DFT results

compound & space group & system & theory & remark & result \\
\hline
decomposition of surface-bound MoOCl$_4$ to surface-bound MoCl$_4$ and O on Mo(321) with 7.2 coadsorbed CH$_3$ per nm² & - & supercell area of 1.11 nm² & harmonic transition-state theory on rev-vdW-DF2 & this method missed its lab check on clean surfaces' barriers; the layer rearranges into a higher form than its reference, and a lower one may exist; the barrier may be too high, as the path starts above the reactants' lowest state; the search may have missed a lower arrangement of the layer; may be too fast, as any rise to the separated fragments isn't counted & log10 of the forward rate constant in s⁻¹ at 200 °C -1.9; log10 of the forward rate constant in s⁻¹ at 300 °C 0.8; log10 of the forward rate constant in s⁻¹ at 400 °C 2.8 \\
hydroxylated monoclinic HfO2(-111), with 2.3 terminal OH, 2.3 bridging OH and 2.3 H2O per nm² & - & Cl atom (in Cl3Si; bonded to Si) of reacted SiCl4 (split into Cl3Si (on Hf and O) and Cl (with no bond to the surface)), coverage 0.76 per nm² & r²SCAN ΔSCF on r²SCAN+rVV10 geometries & not checked against measurements; other products may be lower & Cl 2p3/2 BE shift (reference: Cl attached to Si in SiCl$_4$ vapor) -3.58 eV; initial-state contribution to the Cl 2p3/2 core-level shift relative to Cl bonded to Si in gas-phase SiCl$_4$ -2.36 eV; screening contribution to the Cl 2p3/2 binding energy shift with respect to Cl bound to Si in gaseous SiCl$_4$ -1.22 eV \\
Pd at the fcc Cu Σ9 (114)[1$\bar{1}$0] symmetric tilt GB & - & Cu substitutional site, 1.0 Å off the boundary plane, 1 solute/1.08 nm² & r2SCAN meta-GGA & this method missed its lab check & energy change on moving the solute from a substitutional site in bulk Cu to the segregation site -0.02 eV \\
reaction of Si(OH)$_3$-OH with H$_3$PO$_4$ in water that breaks the Si-O bond & - & with 4 extra explicit water molecules and 1 M etchant, via an associative route & ωB97M-V/SMD//B3LYP-D4 & this method missed its lab check & Gibbs free energy of association of the separated reactants into the reactant complex at 25 °C 10.1 kJ mol⁻¹; free energy of the Si–O bond-forming transition state TS1 relative to the isolated reactants at 25 °C 65.5 kJ mol⁻¹; free energy of intermediate 1 (adduct) at 25 °C with respect to the separated reactants 55.5 kJ mol⁻¹; Gibbs free energy change from the isolated reactants to the second transition state (hydrogen transfer) at 25 °C 67.5 kJ mol⁻¹; G$_{rel}$ of intermediate 2 (adduct, 25 °C, reference: reactants at infinite separation) 57.2 kJ mol⁻¹; Gibbs energy of the third reaction intermediate (adduct) minus the summed Gibbs energies of the individual reactants at 25 °C 45.8 kJ mol⁻¹ \\
amorphous Ga-Zn oxide (Ga:Zn = 2:1) & - & O atom (bonded to 3 Ga and 1 Zn; to 2 Ga and 1 Zn without the defect; 2.67 Å from the defect) at an O vacancy with one H 2.2 Å away (charge -1; as H on metal; the missing O was bonded to 2 Ga and 1 Zn; the metals nearest to the vacant site are Ga at 1.2 Å, Zn at 1.9 Å, Ga at 2.4 Å, Ga at 2.7 Å and Zn at 3.1 Å) & HSE06 on r²SCAN geometries & such values missed their lab check; a learned potential made the glass; metals trap two of the electrons & ¹⁷O QCC (C_Q) 2.49 MHz \\
ZrN & Fm$\bar{3}$m & P diffusing interstitially, at the energy minimum P displaces one N atom and sits on its lattice site & RPBE + harmonic transition-state theory on rescaled r²SCAN geometries and vibrations & not checked against measurements; the small cell strains the saddle, raising its energy; most of the impurity would be trapped at vacancies, so a measured diffusivity would be lower & log₁₀[D(100 °C)/(m² s⁻¹)] -42.6; log₁₀[D(400 °C)/(m² s⁻¹)] -26.5; log₁₀[D(800 °C)/(m² s⁻¹)] -19.0; activation energy for diffusion from the Arrhenius slope at 400 °C 2.68 eV; log₁₀ of the diffusivity prefactor in m²/s at 400 °C -6.4 \\
H interstitial defect in a low-density amorphous InGaZnO$_4$ network (4.75 g cm⁻³) & - & model 6 (168 atoms/cell) & HSE06 + transition-state theory with r²SCAN prefactors & a learned potential made the glass; the activation energy is too high, to judge by measurements & common logarithm of the defect's diffusion coefficient in cm² s⁻¹, charge state +1, 100 °C -20.1; common logarithm of the defect's diffusion coefficient in cm² s⁻¹, charge state +1, 200 °C -16.3; common logarithm of the defect's diffusion coefficient in cm² s⁻¹, charge state +1, 300 °C -13.7 \\
amorphous In$_2$O$_3$ (a-In$_2$O$_3$) & - & In atom (bonded to 6 O; 2.25 Å from the defect) at an O vacancy holding one H (charge +1; as H on metal; the missing O was bonded to 4 In; nearest metals In at 1.9 Å, In at 2.2 Å, In at 2.2 Å, In at 2.7 Å and In at 3.4 Å) & r2SCAN meta-GGA & such values missed their lab check, which had only other elements; a learned potential made the glass & ¹¹⁵In quadrupole coupling C_Q (eQV_zz/h) 199 MHz; EFG asymmetry parameter η 0.43 \\
hydroxylated α-cristobalite SiO$_2$(101) (single silanols, 4.9 OH/nm²) & - & C atom (in a molecule with no bond to the surface; bonded to H, 2 C and Ru; C-C 1.44 to 1.52 Å, C-Ru 2.16 Å; one of 4 alike) of intact adsorbed (benzene)(1,3-cyclohexadiene)ruthenium, surface concentration Γ = 0.61 nm⁻² & r²SCAN ΔSCF on r²SCAN+rVV10 geometries & not checked against measurements & core-level C 1s binding-energy shift (relative to C bonded to H, 2 C and Ru in gaseous Ru(C6H6)(chd), a mean over 4 such atoms) -0.05 eV; initial-state part of the C 1s shift (relative to C bonded to H, 2 C and Ru in gaseous Ru(C6H6)(chd), a mean over 4 such atoms) 0.66 eV; final-state (screening) part of the C 1s shift (relative to C bonded to H, 2 C and Ru in gaseous Ru(C6H6)(chd), a mean over 4 such atoms) -0.71 eV \\
bare Ti(0001) & - & ordered monolayer of the thiol C6H6S (R-SH → RS* + ½ H2, R = phenyl), 4.49 molecules per nm², 2 per cell & optB88-vdW on rev-vdW-DF2 geometries & not checked against measurements; r2SCAN+rVV10's magnetism here may be an artefact; noisy by about 0.05 eV & work function of the unfunctionalized surface 4.58 eV \\
the aqueous equilibrium [Au(C3H4N2)(H2O)3]³⁺ ⇌ [Au(C3H4N2)(OH)(H2O)2]²⁺ + H⁺ & - & ligand, in any protonation state: imidazole & ωB97M-V/C-PCM//B3LYP-D4 with no outer waters and a literature proton hydration energy & the same calculation in ωB97M-V/SMD missed its lab check & acid dissociation exponent at 25 °C -26.7 \\
amorphous Ga-Zn mixed oxide with a molar Ga-to-Zn ratio of 1:5 & - & O atom (bonded to 1 Ga and 2 Zn; 3.50 Å from the defect) at an O vacancy holding one H (charge +1; as H on metal; the missing O was bonded to 1 Ga and 3 Zn; nearest metals Ga at 1.8 Å, Zn at 2.0 Å, Zn at 2.5 Å, Zn at 2.7 Å and Ga at 3.2 Å) & r2SCAN meta-GGA & such values missed their lab check; a learned potential made the glass & ¹⁷O QCC (C_Q) 3.91 MHz; EFG asymmetry parameter η 0.28 \\
diamond cubic Si & Fd-3m & Ge on Si's site next to S on Si's site, net spin 0 μB at charge +2 and 1 μB at charge +1 & HSE06 + one-dimensional multiphonon theory & other routes probably dominate; such values missed their lab check badly, and real capture can be far faster & hole capture cross section by direct multiphonon emission at 300 K for the defect in charge state +1 2e-20 cm²; hole capture cross section by direct multiphonon emission at 150 K for the defect in charge state +1 1.3e-22 cm²; hole capture cross section by direct multiphonon emission at 450 K for the defect in charge state +1 3.3e-19 cm²; direct multiphonon hole capture coefficient at 300 K for the defect in charge state +1 3.1e-13 cm³/s; activation energy of the hole capture cross section near 300 K for charge state +1 0.19 eV \\
neutral In–N bond hydrolysis in InCl$_2$(H$_2$O)–NHIn(OH)$_2$(H$_2$O) (InN cluster model) in water & - & model with 3 extra explicit waters, bond hydrolysis in pure water & ωB97M-V/C-PCM//B3LYP-D4 & this method missed its lab check; includes the metal's uptake of water; the metal may hold too few waters; forms with a further bridge, which can be much lower, were left out & Gibbs free energy of association of the separated reactants into the reactant complex at 25 °C -56.8 kJ mol⁻¹; Gibbs energy of the transition state relative to the separated reactants (In-N breaks and 2 H transfers, 25 °C) 0.8 kJ/mol; Gibbs free energy of the product complex relative to the separated reactants at 25 °C -78.7 kJ mol⁻¹ \\
one Br atom on free-standing monolayer 1H-MoS2 with O in place of one S of the upper face & - & - & RPBE-D3(0) on r²SCAN+rVV10 geometries & r2SCAN+rVV10 missed the one such barrier measured; bonds of the sheet break open; new bonds form within the sheet; partly strain, at r2SCAN+rVV10's lattice constant & energy at the permeation saddle point (free-atom limit taken as zero) 7.99 eV; transition-state energy for passing through the sheet, relative to ½ Br$_2$ 9.11 eV; energy at the transition state for passing through, with respect to adsorption on the pristine sheet 8.71 eV \\
InAlP$_2$ & P$\bar{4}$m2 & Li$_{\mathrm{Al}}$, atoms exchanged with reservoirs of the pure elements & rev-vdW-DF2 with HSE06 band edges & not checked against measurements & E$_{form}$ (E$_F$ at midgap) 1.25 eV; favored charge state for the Fermi level at the gap center -2 e \\
amorphous Ga-Zn oxide (Ga:Zn = 1:1) & - & Ga atom (neighbours O at 1.85, 1.89, 1.96 and 2.24 Å; H at 1.60 Å; nearest metal Ga at 2.89 Å; 1.6 Å from the defect) at an O vacancy holding one H (charge +1; as H on metal; the missing O was bonded to 2 Ga and 1 Zn; nearest metals Ga at 1.8 Å, Zn at 2.0 Å, Ga at 3.1 Å, Ga at 3.5 Å and Zn at 3.6 Å) & LAK ΔSCF on r²SCAN geometries & not checked against measurements; a learned potential made the glass; without the cell's charged background, about 0.2 eV higher per unit of positive charge & Ga 2p core-level shift (CLS) from the mean Ga binding energy in the pristine film 0.30 eV \\
the reaction HCOOH* → HCOO* + H* on Rh(111) precovered with 1.9 (MeCp) per nm² & - & 1.57 nm² cell & rev-vdW-DF2 & this method missed its lab check on clean surfaces' barriers; the clean surface's cell may differ in width & change in apparent activation energy relative to the clean surface, both measured from the gas phase -0.12 eV \\
GaP & - & Cd$_{\mathrm{Ga}}$-Cd$_{\mathrm{Ga}}$ complex, charge -1, spin 1/2, about C2v symmetry, nucleus: Ga with 4 P at 2.30 to 2.37 Å, 2.3 Å from the atom with the most spin, mean of 2 alike & HSE06 hybrid DFT & - & N↑ − N↓ in the atom's Voronoi cell -0.001 electrons; net s-electron spin within the atom's projector augmented-wave sphere -0.003 electrons; local p-channel spin population (PAW-sphere projection) -0.008 electrons; d-orbital spin population in the atom's PAW sphere 0.008 electrons \\
amorphous In-Ga mixed oxide with a molar In-to-Ga ratio of 1:1 & - & H atom (neighbours In at 1.68 Å (which has 3 O); nearest O at 2.53 and 2.63 Å) at interstitial H (charge -1; as H on metal; nearest metals In at 1.7 Å, Ga at 2.7 Å, In at 2.8 Å, Ga at 2.8 Å and Ga at 3.4 Å) & LAK on r²SCAN geometries & such values missed their lab check, which had only other elements; a learned potential made the glass; usually not the lowest form at this charge & C_Q(²H) 0.080 MHz; EFG asymmetry parameter η 0.01 \\
cubic Y2O3 & Ia-3 & Ni on Y's site, charge -1, spin 1, on the Y site with 6 O at a mean 2.28 Å, about S6 symmetry, nucleus: Ni with 6 O at 2.24 Å, part of the defect and with the most spin & PBEsol on HSE06 geometries & transition-metal guests' couplings missed their lab check; the orbital term is left out, and may be large & ⁶¹Ni anisotropic hyperfine interaction constant b (A$_∥$ = a + 2b) 9.54 MHz \\
O at a subsurface interstitial site of the Al/Co-terminated CoAl(110) surface & - & least tightly bound of 3 adsorbed O per cell (4.4 per nm²), incorporated at its most favorable site up to 2.15 Å into the slab, with the others kept on the surface & rev-vdW-DF2 & - & maximum host-atom displacement induced by all O atoms in the cell 0.76 angstrom; host deformation energy E$_{def}$ (per cell, all O atoms combined) 1.46 eV \\
H$_3$PO$_4$-promoted aqueous-phase hydrolysis of the Ge-Si linkage in the GeH$_3$-SiH$_3$ cluster representing SiGe & - & 3 additional explicit water molecules, 1 M etchant, direct pathway without adduct formation & ωB97M-V/C-PCM//B3LYP-D4 & this method missed its lab check; the change with temperature is unreliable; ωB97M-V's barriers for Ge and SiGe are far above those from measured etch rates & log10 of the Eyring rate constant per bond (s⁻¹) at 80 °C and 1 M etchant -18.6; log10 of the Eyring rate constant per bond (s⁻¹) at 160 °C and 1 M etchant -14.3 \\
exchange reaction NbBr$_5$(g) + BCl$_3$(g) → NbBr$_4$Cl(g) + BBrCl$_2$(g) & - & - & transition-state theory with Eckart tunneling on ωB97M-V//ωB97X-D3(BJ) & not checked against measurements & log10(k$_∞$/k$_{coll}$) at 100 °C -7.5; log10(k$_∞$/k$_{coll}$) at 200 °C -7.1; log10(k$_∞$/k$_{coll}$) at 300 °C -6.8; log10(k$_∞$/k$_{coll}$) at 400 °C -6.6 \\